Calculated properties

HSE06 predicts that a Si dangling bond (backed by two Si and one Ge, a centre of the Pb family) near the interface of SiO2/Si0.5Ge0.5(001) strained to Si (0.9 Å into the Si0.5Ge0.5 from interface 1, total charge 0, reaction: Si-H → bare Si + H in a nearby bond) (remark: one path at one site in one model; more than one step, with one saddle converged; this method missed its lab check) has a ΔE‡ (forward) of 2.57 eV.
r²SCAN+rVV10 gives the reaction ZrI3* + F* + SiI4(g) → ZrI4* + SiFI3(g) at a top Zr atom (originally bonded to 6 F) on non-crystalline ZrF4 (1.39 nm² slab cell) (remark: not checked against measurements; one site of one small amorphous model) a reaction energy of the ligand's uptake of 0.38 eV.
r2SCAN gives Zr-site Ba in HfZrO4 (P21, monoclinic) (ordered alloy) (remark: this charge state isn't settled) a barium Bader net charge at a total defect charge of +4 of 1.58 e, a barium Bader net charge at a total defect charge of +3 of 1.59 e, a barium Bader net charge at a total defect charge of +2 of 1.57 e and a barium Bader net charge at a total defect charge of +1 of 1.57 e.
harmonic transition-state theory on r²SCAN+rVV10//rev-vdW-DF2 predicts that the reaction AlCl3* → AlCl2* + Cl* on Al-terminated Al3Ta(110) precovered with 8.6 CH3O per nm² (1.4 nm² cell) (remark: the same calculation in rev-vdW-DF2 missed its lab check on clean surfaces' barriers; the saddle has no imaginary mode on a rigid slab; the surface itself rearranges; counts from the reactant's rearranged layer; the top may be too high, as its layer is in a higher form than the reactant's; may be too fast, as any rise to the separated fragments isn't counted) has a log10 of the reactive uptake coefficient at 300 °C, excluding site blocking by the layer of -13.0.
HSE06 predicts that an O atom (bonded to 2 Si at 1.64 Å with an angle of 123°; 5.3 Å from the defect's centre; 3.8 Å into the amorphous SiO2 from the interface) at interstitial H (charge +1; at the interface) in a stack of (11-20) 4H-SiC with a nitrided SiO2 dielectric (remark: one small model of the interface) has a q_IAO(O) in the ground state of -0.91 e.
HSE06 ΔSCF on r²SCAN+rVV10 geometries gives a surface Ga atom (bonded to 3 N, and to O of the adsorbate; 0.1 Å below the adsorbate-free surface's top heavy atom) beside reacted AlMe2(OiPr) (split into C4H10AlO (on Ga and N) and CH3 (on Ga)) on bare GaN(10-10) (coverage 1.01 per nm²) (remark: its lab check passed, but had no case like this; other products may be lower) a XPS chemical shift of Ga 2p3/2 from the substrate component of 0.34 eV.
r²SCAN+rVV10 predicts that a single Cu adatom at a close-packed step of V(110) (remark: the program warned about an electronic state) has an E_step − E_terrace (adatom at the lower step edge) of -0.225 eV.
r²SCAN ΔSCF on HSE06 geometries predicts that a Ga atom (bonded to 3 N at 2.01 to 2.03 Å; 1.8 Å from the defect's centre; 5.8 Å into the Al0.25Ga0.75N from the interface at the metal face (0001) of Al0.25Ga0.75N) at an N vacancy (charge 0; spin moment 1 μB; 5.8 Å into the Al0.25Ga0.75N from the interface at the N face (000-1) of Al0.25Ga0.75N) in a stack of Si3N4 on the polar planes of Al0.25Ga0.75N (remark: atoms' shifts narrowly missed their lab check; one small model of the interface; the mean of any spin-split line) has an EB(Ga 2p) − ⟨EB⟩(Ga 2p inside defect-free Al0.25Ga0.75N) of -0.71 eV.
LDA gives a (100) superlattice of anatase TiO2 and ZrO2 (2 and 2 cation planes in turn, stress-free, space group Pc, the ideal anatase cell's axes) (remark: the same calculation in r2SCAN+rVV10 missed its lab check; its symmetry isn't settled) a soft-mode frequency along the a axis of 257 cm-1, a soft-mode frequency along the b axis of 77 cm-1, a soft-mode frequency along the c axis of 273 cm-1, a soft-mode share of the a-axis lattice permittivity of 0.40, a soft-mode fraction of the ionic dielectric tensor component ε_ion,bb of 0.29 and a relative contribution of the soft mode to the lattice dielectric constant along c of 0.45.
r²SCAN+rVV10 on rescaled rev-vdW-DF2 geometries gives phosphorus outdiffusion at the rhodium (100) surface (P coverage 1.7 nm⁻², outward, lowest-energy site at 2.15–4.3 Å depth → lowest-energy surface site) (remark: not checked against measurements; a host atom moved far off its site; the saddle leads to a state with a displaced host atom) an effective barrier for the overall process, ZPE not included of 0.48 eV.
r2SCAN gives an In atom (bonded to 6 O; 3.77 Å from the defect) at an O vacancy (charge 0; the missing O was bonded to 2 Ga and 1 Zn; nearest metals Ga at 1.3 Å, Zn at 1.9 Å, Ga at 2.7 Å, Zn at 2.8 Å and In at 3.4 Å) in amorphous In-Ga-Zn oxide (In:Ga:Zn = 2:1:2) (remark: not checked against measurements; a learned potential made the glass; includes a lasting rearrangement of the glass; with the core hole its sign may differ) an initial-state contribution to the In 1s binding energy shift from the average over In atoms in the defect-free film of -0.14 eV and an In 1s binding energy shift without final-state effects, relative to the same atom in the absence of the defect of 0.51 eV.
LC-ωPBE-D3(BJ)/SMD//B3LYP-D4 predicts that HF-induced cleavage of the Si-C bond of SiF3-C2H5 in water (cluster model of an as-deposited or plasma-treated low-k film) (plus 3 explicit H2O, etchant conc. 1 M, proceeding associatively) (remark: this method missed its lab check; the change with temperature is unreliable) has a base-10 logarithm of the per-bond Eyring rate in s⁻¹ at 80 °C and an etchant concentration of 1 mol L⁻¹ of -8.8.
r²SCAN+rVV10 predicts that the reaction O-Zr(NEtMe)3* + OH → O-Zr(NEtMe)2(OH)* + NEtMe (ligand's substitution by a radical; following O-H* + Zr(NEtMe)4 → O-Zr(NEtMe)3* + HNEtMe; the grafted Zr is bonded to two O of the surface) on hydroxylated monoclinic ZrO2(-111), with 4.5 bridging OH per nm² (1.33 nm² cell) (remark: not checked against measurements) has an energy of reaction between isolated reactants and isolated products of -1.93 eV.
r2SCAN gives rock salt AlN with P on 8.33% of the anion sites (σ = 0, Al48P4N44 supercell) (remark: not checked against measurements) a lattice constant a of 4.154 Å.
optB88-vdW//rev-vdW-DF2 predicts that the reaction Al(EtCp)Cl* → Al(EtCp)* + Cl* on Al-terminated NiAl(100) (remark: this method puts whole depositions too far uphill; an adsorbate's ring lies on the surface, and has nearly left its metal) has a reaction energy E_rxn, non-interacting separate adsorbates of -0.09 eV.
r²SCAN+rVV10 gives a freestanding (110)-oriented rutile TiO2 (P42/mnm) film 6 cation layers thick (2x1 cell, bare film, Al-doped at 1 Ti sites with 1 interstitial H, cell area 38 Å², dopants in the 2nd cation layer) (remark: not checked against measurements) an average ECN of Al of 5.9, an average bond length d_avg at the Al site of 1.905 Å, a mean Al Bader charge of 2.52 e, a d_min(Al–H) of 2.27 Å and a mean bond-vector change far from the dopant atoms of 0.02 Å.